monoclinic ZrO2 [#14], F–Ca defect pair (F_O–Ca_Zr), charge 0, spin 1/2, on the O site with 3 Zr at a mean 2.09 Å, about C1 symmetry, nucleus: Zr with 7 O at 2.05 to 2.27 Å, 3.24 Å from the atom with the most spin
functional: PBEsol on HSE06 geometries
remark: this charge is never the stable one; the isotropic part is numerically unsure by about 3 MHz; the isotropic part lacks core polarization
⁹¹Zr Fermi contact term A_iso: 3.64 MHz